Within GGA-PBEsol, Ga6HfMg (P4/mmm) is found to have a bulk modulus B0 of 82 GPa.

Zn3CdSe3Te (P3m1) was studied in SevenNet-0 (machine-learned potential), where its bulk modulus B0 equals 47 GPa.

Within PET-MAD-S 1.6 (machine-learned potential), CuInSe2 (I-42m) is found to have a bulk modulus B0 of 23 GPa. Experimentally, CuInSe2 (chalcopyrite, I-42d) has a bulk modulus of 62 GPa.

Within PET-OMat-S (machine-learned potential), PtAg9 (P4/mmm) is found to have a bulk modulus B0 of 97 GPa.

Within PET-MAD-S 1.6 (machine-learned potential), Zn5BeS4Te2 (P3m1) is found to have a bulk modulus B0 of 65 GPa.

Zn3HgCd2Se6 (P3m1) was studied in GGA-PBEsol, where its bulk modulus B0 equals 56 GPa.

Within GGA-PBEsol, InCuGe2O6 (R3) is found to have a bulk modulus B0 of 169 GPa.

Within GGA-PBEsol, In3Ni2Zr (P6/mmm) is found to have a bulk modulus B0 of 118 GPa.